First-principles data

In dangling bond (backed by two P and one O) with Si in place of the In near the interface of Al2O3 on In-terminated InP(001), depth 0.3 Å in InP from interface 2, between its lower cation-terminated (001) face and Al2O3 / TASK (remark: one site in one model; one charge is only metastable; the defect moves or rebonds away from this site; a nearby site is lower; a lower state of another sort isn't counted; the same calculation in HSE06 missed its lab check) / thermodynamic charge-state transition energy (+1/0) from the valence band top of InP: 2.80 eV